First-principles data

## HfZr<sub>2</sub>Ga<sub>2</sub> (space group P4/mbm), Ga-site Zn (ZnGa), 1 in 12
DFT-HSE06 results
electronic density of states near the Fermi level (within about 0.4 eV): 0.856 states/eV per atom

## (100)-oriented RbMgMnCl<sub>6</sub> surface (space group C2), 13.0 Å film
r²SCAN+rVV10 results
E<sub>vac</sub> − E<sub>CBM</sub>: 6.3 eV

## HfNbRh<sub>6</sub> (space group P4/mmm)
PET-OMAD-S (machine-learned potential) results
alloy formation enthalpy from the Pm-3m parent compounds NbRh<sub>3</sub> and HfRh<sub>3</sub>: -10.03 meV atom⁻¹

## Zn<sub>5</sub>SSe<sub>3</sub>Te (space group R3m), S-site As (AsS), 1 in 4
DFT-HSE06 results
computed max. energy gap near E<sub>F</sub>: 1.632 eV
computed energy of the lowest unoccupied state relative to the highest occupied state: 0.000 eV

## K2NiF4-type Ca<sub>2</sub>SiO<sub>4</sub> (space group I4/mmm), Ca-site Au (AuCa), 1 in 10
B1WC results
computed max. energy gap near E<sub>F</sub>: 2.695 eV
computed energy of the lowest unoccupied state relative to the highest occupied state: 1.094 eV
net spin magnetisation per cell: 1 μB
maximum spin magnetic moment on a single atom: 0.453 μB

## ZrNb2P (space group Cmcm), Ta substituting for Nb, 1 in 12
DFT-HSE06 results
electronic density of states near the Fermi level (within about 0.4 eV): 0.342 states/eV per atom

## CaCuSn (space group P31m), neutral native Ca interstitial (Ca<sub>i</sub>), 27-atom cell
r²SCAN+SOC results
electronic density of states near the Fermi level (within about 0.4 eV): 0.415 states/eV per atom

## Hf<sub>2</sub>VAuC (space group P4/mmm), neutral Au-on-vanadium antisite defect (Au<sub>V</sub>), 30-atom cell
N12 results
electronic density of states near the Fermi level (within about 0.4 eV): 0.619 states/eV per atom
spin polarization near the Fermi level: -3.53 %
net spin magnetisation per cell: 3.311 μB
maximum spin magnetic moment on a single atom: 0.836 μB

## Ti2TaB6 (space group P-31m), neutral Ta vacancy, 54-atom cell
DFT-r2SCAN results
average outward displacement of the defect's nearest neighbors: -0.051 Å
greatest distance moved by any host atom: 0.054 Å

## BaHSeBr (space group Cmc2<sub>1</sub>)
DFT-PBEsol results
harmonic mean of the directional hole effective masses: 1.489 mₑ

## Sn<sub>4</sub>Bi<sub>2</sub>P (space group R-3m)
vdW-DF-cx results
bulk modulus K: 47 GPa

## 9R-BaRuO<sub>3</sub>, Ba-site La (LaBa) (site 2 of 2), 1 in 6
SevenNet-0 (machine-learned potential) results
substitution energy E<sub>sub</sub>: -1.3 eV

## hexagonal YInO<sub>3</sub> (space group P6<sub>3</sub>cm)
DFT (LDA) results
remark: doubtful: it includes the strain energy of another functional's geometry
formation energy: -2.9 eV/atom

## Ruddlesden–Popper Sr3V2O7 (space group I4/mmm), Sc substituting for Sr (9-fold site), 1 in 12
DFT-r2SCAN results
lattice constant a: 3.846 Å
lattice constant c: 20.05 Å
⟨d<sub>NN</sub>⟩ (dopant site, 9-fold coordination): 2.541 Å
relative change in mean atomic volume: 0.784 %

## Y2PtSi3 (space group Fmmm), neutral Pt vacancy, 24-atom cell, from the pure elements
MACE-MPA-0 (machine-learned potential) results
formation energy: 2.8 eV

## Ti<sub>4</sub>Ru<sub>8</sub>SnGe<sub>3</sub> (space group Pm-3m)
DFT-r2SCAN results
formation energy: -0.7 eV/atom

## Au3In5Sn (space group Imm2), (100) surface, 9.2 Å film
vdW-DF3-opt1 results
remark: doubtful
electronic density of states near the Fermi level (within about 0.2 eV): 0.423 states/eV per atom

## Hf3TiS7Se (space group Cm)
r²SCAN+D3(BJ) results
computed max. energy gap near E<sub>F</sub>: 0.682 eV
computed energy of the lowest unoccupied state relative to the highest occupied state: 0.682 eV

## Ca2Cu3Ge (space group P63/mmc), (10-10) surface, 4.6 Å film
DFT-PBEsol results
remark: doubtful
electronic density of states near the Fermi level (within about 0.2 eV): 0.444 states/eV per atom

## Cd3Zn2S5, (100) film, about 8 Å thick ({110} on the underlying cubic axes), with Te for the outermost S
DFT-HSE06 results
ionization potential (IP): 5.3 eV

## In3P2As (space group P63mc), (10-10) surface, 3.6 Å film
DFT-HSE06 results
computed VBM–CBM gap: 2.3 eV

## Sc<sub>8</sub>C<sub>5</sub> (space group C2/m), neutral Sc vacancy (VSc) (site 3 of 3), 26-atom cell
DFT-r2SCAN results
average outward displacement of the defect's nearest neighbors: 0.222 Å
greatest distance moved by any host atom: 0.409 Å

## Ba3Bi4O12 (space group Im-3), neutral Bi vacancy, 38-atom cell, from the pure elements
rev-vdW-DF2 results
remark: doubtful: it includes the strain energy of another functional's geometry
formation energy: 6.3 eV

## (110)-oriented CsRbTe<sub>3</sub> surface (space group Cmc2<sub>1</sub>), 6.8 Å film
HSE12 results
E<sub>vac</sub> − E<sub>CBM</sub>: 2.3 eV